DFT results

tetragonal Pd6HfTe [#123] by r²SCAN → abs. cross section per particle volume (small sphere in water, 400–700 nm) 12 μm²/μm³, abs. cross section per particle volume (small sphere in water, 700–1350 nm) 6.3 μm²/μm³
monoclinic Bi2Pd2K [#12] by r2SCAN+rVV10 → abs. cross section per particle volume (small sphere in water, 400–700 nm) 24 μm²/μm³, abs. cross section per particle volume (small sphere in water, 700–1350 nm) 7.8 μm²/μm³
Ag5Sn [C2] by r²SCAN → abs. cross section per particle volume (small sphere in water, 400–700 nm) 18 μm²/μm³, abs. cross section per particle volume (small sphere in water, 700–1350 nm) 2.4 μm²/μm³
orthorhombic PtPd2Hf [#63] by r²SCAN → abs. cross section per particle volume (small sphere in water, 400–700 nm) 8.8 μm²/μm³, abs. cross section per particle volume (small sphere in water, 700–1350 nm) 3.3 μm²/μm³
cubic In3Te4 [#215] by r2SCAN+rVV10 → abs. cross section per particle volume (small sphere in water, 400–700 nm) 5.8 μm²/μm³, abs. cross section per particle volume (small sphere in water, 700–1350 nm) 8.3 μm²/μm³
tetragonal InTiSc2C [#123] by r²SCAN → abs. cross section per particle volume (small sphere in water, 400–700 nm) 12 μm²/μm³, abs. cross section per particle volume (small sphere in water, 700–1350 nm) 3.1 μm²/μm³
hexagonal SnHfScC [#186] by r²SCAN → abs. cross section per particle volume (small sphere in water, 400–700 nm) 15 μm²/μm³, abs. cross section per particle volume (small sphere in water, 700–1350 nm) 5.5 μm²/μm³
CeNi3 [P63/mmc] by r²SCAN → abs. cross section per particle volume (small sphere in water, 400–700 nm) 12 μm²/μm³, abs. cross section per particle volume (small sphere in water, 700–1350 nm) 3.2 μm²/μm³
tetragonal AuPd3Y2Si4 [#115] by r²SCAN → abs. cross section per particle volume (small sphere in water, 400–700 nm) 22 μm²/μm³, abs. cross section per particle volume (small sphere in water, 700–1350 nm) 6.4 μm²/μm³
Y5Se6 [C2/m] by r2SCAN+rVV10 → abs. cross section per particle volume (small sphere in water, 400–700 nm) 11 μm²/μm³, abs. cross section per particle volume (small sphere in water, 700–1350 nm) 31 μm²/μm³
cubic Hg4Ni [#229] by r²SCAN → abs. cross section per particle volume (small sphere in water, 400–700 nm) 17 μm²/μm³, abs. cross section per particle volume (small sphere in water, 700–1350 nm) 3.5 μm²/μm³
Mg2Ag7InSb2 [Cmmm] by r²SCAN → abs. cross section per particle volume (small sphere in water, 400–700 nm) 16 μm²/μm³, abs. cross section per particle volume (small sphere in water, 700–1350 nm) 4.9 μm²/μm³
orthorhombic Sn2CuLa [#63] by r²SCAN → abs. cross section per particle volume (small sphere in water, 400–700 nm) 15 μm²/μm³, abs. cross section per particle volume (small sphere in water, 700–1350 nm) 4.8 μm²/μm³
orthorhombic Zn2PtHf [#63] by r²SCAN → abs. cross section per particle volume (small sphere in water, 400–700 nm) 18 μm²/μm³, abs. cross section per particle volume (small sphere in water, 700–1350 nm) 4.5 μm²/μm³
tetragonal InTi2 [#139] by r²SCAN → abs. cross section per particle volume (small sphere in water, 400–700 nm) 14 μm²/μm³, abs. cross section per particle volume (small sphere in water, 700–1350 nm) 4.9 μm²/μm³
UTc2Cu [P4/mmm] by r²SCAN → abs. cross section per particle volume (small sphere in water, 400–700 nm) 9.2 μm²/μm³, abs. cross section per particle volume (small sphere in water, 700–1350 nm) 3.0 μm²/μm³
cubic RuUK2O6 [#225] by r²SCAN → abs. cross section per particle volume (small sphere in water, 400–700 nm) 11 μm²/μm³, abs. cross section per particle volume (small sphere in water, 700–1350 nm) 4.5 μm²/μm³
fluorite-type gadolinium dihydride by r²SCAN → abs. cross section per particle volume (small sphere in water, 400–700 nm) 17 μm²/μm³, abs. cross section per particle volume (small sphere in water, 700–1350 nm) 21 μm²/μm³
tetragonal Os2CaP2 [#139] by r²SCAN → abs. cross section per particle volume (small sphere in water, 400–700 nm) 13 μm²/μm³, abs. cross section per particle volume (small sphere in water, 700–1350 nm) 8.2 μm²/μm³
rhombohedral Ru4Zr3Sc [#166] by r²SCAN → abs. cross section per particle volume (small sphere in water, 400–700 nm) 10 μm²/μm³, abs. cross section per particle volume (small sphere in water, 700–1350 nm) 4.4 μm²/μm³
orthorhombic Ga8Cu3Lu3 [#71] by r²SCAN → abs. cross section per particle volume (small sphere in water, 400–700 nm) 10 μm²/μm³, abs. cross section per particle volume (small sphere in water, 700–1350 nm) 3.6 μm²/μm³
trigonal InZr3CN [#164] by r²SCAN → abs. cross section per particle volume (small sphere in water, 400–700 nm) 16 μm²/μm³, abs. cross section per particle volume (small sphere in water, 700–1350 nm) 5.0 μm²/μm³
Ti2CrNi [P4/mmm] by r²SCAN → abs. cross section per particle volume (small sphere in water, 400–700 nm) 10 μm²/μm³, abs. cross section per particle volume (small sphere in water, 700–1350 nm) 5.2 μm²/μm³
orthorhombic Hf4CN [#74] by r²SCAN → abs. cross section per particle volume (small sphere in water, 400–700 nm) 19 μm²/μm³, abs. cross section per particle volume (small sphere in water, 700–1350 nm) 6.7 μm²/μm³